Simulation summary

We ran DFT (r2SCAN) on K3Mg2S6U (C2/m) and found that its energy above the convex hull is 4 meV atom⁻¹, its cohesive energy E_c is 4.09 eV/atom, its density is 3.46 g/cm³ and its formation energy per atom including spin-orbit coupling is -1.664 eV/atom.